Calculated properties

compound	system	functional	remark	result
amorphous In-Ga-Zn-O (In:Ga:Zn = 2:1:2)	O atom (bonded to 2 In, 1 Ga and 1 Zn at 1.95 to 2.26 Å), sample 3, generated by quenching, no defect introduced	r2SCAN with semicore states	such values missed their lab check; a learned potential made the glass	oxygen-17 quadrupolar coupling C_Q 2.40 MHz
AsS2 → AsS + S (gas phase)	-	PBE0-D3(BJ)//ωB97X-D3(BJ)	not checked against measurements	bond strength (BDE, 0 K) 2.76 eV
β-SnLi	crystal structure from r2SCAN	HSE06 + Boltzmann transport with a constant relaxation time	the same calculation in r2SCAN missed its lab check on Hall coefficients for a constant mean free path	ordinary R_H at 295 K (H ∥ a, low-field limit, negative if electron-like) 8.75 ×10⁻¹⁰ m³/C; low-field ordinary Hall coeff. (295 K, B ∥ c, n-type negative) 3.13 ×10⁻¹⁰ m³/C; direction-averaged ordinary low-field Hall coefficient R_H at 295 K (negative for electrons) 6.88 ×10⁻¹⁰ m³/C
OH-terminated amorphous SiO2 (4.1 OH nm⁻²)	reaction CCTBA → Co2(CO)5(C6H10)* + CO (CCTBA = dicobalt hexacarbonyl tert-butylacetylene), 1.45 nm² surface unit cell, gas-phase pressure of 10 Pa	transition-state theory on HSE06-D3(BJ)//r2SCAN+rVV10	r2SCAN+rVV10 missed its lab check on sticking probabilities; a lower path may exist; its electronic state is in doubt; one patch of a glass that a learned potential made; the saddle may be that of another motion; the slab has a lower form	log₁₀ of the net reaction rate per surface site (s⁻¹) at 150 °C, side reactions ignored -6.4; log₁₀ of the net reaction rate per surface site (s⁻¹) at 250 °C, side reactions ignored -5.3; log₁₀ of the net reaction rate per surface site (s⁻¹) at 350 °C, side reactions ignored -4.5; log₁₀ of the net reaction rate per surface site (s⁻¹) at 450 °C, side reactions ignored -3.9
model native oxide of W: a-WO3, 4.1 OH nm⁻²	reaction O-H* + Hf(NMe2)4 → O-Hf(NMe2)3* + HNMe2 (Hf(NMe2)4 = tetrakis(dimethylamido)hafnium) at a full inhibitor layer of bis(dimethylamino)dimethylsilane (bound by SiMe2(NMe2)2 + 2 H* → SiC4H13N* + C2H7N; 2.0 per nm²), less one molecule per cell,, 1.46 nm² periodic slab model	rev-vdW-DF2//r2SCAN+rVV10	not checked against measurements; from a constrained structure, not a true saddle; one patch of a glass that a learned potential made; the true top may be higher	ΔE‡ relative to the separated reactants 0.25 eV; energy barrier with respect to the adsorbed state 1.08 eV; transition-state energy difference between the inhibited and uninhibited surfaces (inhibited − uninhibited, each at its best site) 1.35 eV
the gas-phase ligand exchange Si(OCH3)4 + BH3 → SiH(OCH3)3 + BH2OCH3	-	ωB97M-V//ωB97X-D3(BJ)	-	Eckart tunnelling correction κ for the highest-energy TS at 100 °C 1; Eckart tunnelling correction κ for the highest-energy TS at 200 °C 1; Eckart tunnelling correction κ for the highest-energy TS at 300 °C 1; Eckart tunnelling correction κ for the highest-energy TS at 400 °C 1
gas-phase dissociative electron attachment e⁻ + AsH2(NHtBu) → AsH(NHtBu)⁻ + H	-	PBE0-D3(BJ)//ωB97X-D3(BJ)	not checked against measurements	E_th (thermochemical, 0 K) 1.93 eV
β-Si3N4(0001) with surface group densities of 6.0 nm⁻² for NH2 and 6.0 nm⁻² for NH	etch step (*N)2(*NH)SiCl + HF(g) + H2O(g) → (*N)2(*NH)SiF + HCl(g) + H2O(g) (HF replacing Cl, with H2O as the proton's relay), lateral cell size: 1.50 nm²	transition-state theory on RPBE//r2SCAN+rVV10	r2SCAN+rVV10 missed its lab check on barriers	log10 k (k in s⁻¹, reaction from the adsorbed state, 25 °C) -11.3; log10 k (k in s⁻¹, reaction from the adsorbed state, 250 °C) -0.8; log10 k (k in s⁻¹, reaction from the adsorbed state, 600 °C) 4.8